Computed values

crystal & space group & method & result \\
\hline
SrPd2Pt3 & P6/mmm & DFT-r2SCAN & unscreened Drude plasma energy 4.81 eV; smallest principal Drude plasma energy ħω_p 4.66 eV; localized surface plasmon resonance quality factor −ε$_1$/ε$_2$ at 633 nm 0.45; opaque-surface solar absorptance α$_{sol}$ 33 %; VLT (10 nm film) 21 %; width of the energy range where the principal components of Re ε differ in sign 0.00 eV \\
I$_6$KU & #12 & r²SCAN+rVV10 & effective mass of holes in the b direction 0.72 m₀; effective hole mass along a direction tilted 14° from the normal to the a–b plane 1.6 m₀; hole eff. mass (14° from a) 3.0 m₀ \\
SbSc$_5$Te$_4$ & #87 & r²SCAN+rVV10 & ⟨V$_{Bader}$⟩(Sc) 12.5 Å^3; ⟨V$_{Bader}$⟩(Sb) 38.3 Å^3; ⟨V$_{Bader}$⟩(Te) 37.8 Å^3 \\
PtTe & #63 & DFT-r2SCAN & Pt 5d orbital occupancy per atom 8.9; E$_F$-referenced center of mass of the occupied Pt 5d partial DOS -3.41 eV; Te 5s orbital occupancy per atom 1.9; E$_F$-referenced center of mass of the occupied Te 5s partial DOS -12.00 eV; Te 5p orbital occupancy per atom 4.0; E$_F$-referenced center of mass of the occupied Te 5p partial DOS -4.08 eV \\
AcHfKO$_4$ & #107 & r²SCAN shifted to the HSE06 gap & direct optical absorption onset E$_{onset}$ at 1 μm⁻¹ 5.55 eV; calculated E$_{onset}$ − E$_g$ 0.26 eV; direct optical absorption onset E$_{onset}$ at 10 μm⁻¹ 6.21 eV; 589 nm absorption coefficient due to k-conserving transitions 0.00 per μm; maximum theoretical PV efficiency for a 0.5-micrometer-thick absorber (direct absorption only) 0.0 % \\
MoO$_6$PaSr & #163 & r²SCAN shifted to the HSE06 gap & n(0) 2.14; high-frequency relative permittivity 4.59; index of refraction n for 589 nm light 2.00; Δn(λ → ∞) 0.270; optical anisotropy Δn (589 nm) 0.484; direct optical absorption onset E$_{onset}$ at 1 μm⁻¹ 1.53 eV \\
Cl$_6$K$_2$MgPb & #14 & r²SCAN+rVV10 & calculated direct gap E$_g$^dir 4.72 eV; calculated band gap in the presence of spin-orbit coupling 3.88 eV \\
CsLuO$_8$W$_2$ & #13 & DFT-r2SCAN & hydrostatic bulk modulus 36.1 GPa \\
SmMn2O5 & Pbam & r²SCAN+U & elastic modulus c$_{11}$ 208 GPa; elastic modulus c$_{12}$ 111 GPa; elastic modulus c$_{13}$ 120 GPa; elastic modulus c$_{22}$ 367 GPa; elastic modulus c$_{23}$ 119 GPa; elastic modulus c$_{33}$ 346 GPa \\
Fe$_{19}$GaN$_5$ & #83 & DFT-r2SCAN & Fe 3d orbital occupancy per atom 6.6; E$_F$-referenced center of mass of the occupied Fe 3d partial DOS -3.00 eV; Ga 4s orbital occupancy per atom 1.3; E$_F$-referenced center of mass of the occupied Ga 4s partial DOS -7.85 eV; Ga 4p orbital occupancy per atom 2.7; E$_F$-referenced center of mass of the occupied Ga 4p partial DOS -3.89 eV \\
Ca$_4$In$_2$MgZn & #166 & DFT-r2SCAN & atomic volume 27.7 A^3/atom \\
Au$_2$Cu$_3$Zn$_2$ & #12 & DFT-r2SCAN & density of states at the Fermi level 0.26 per eV per atom \\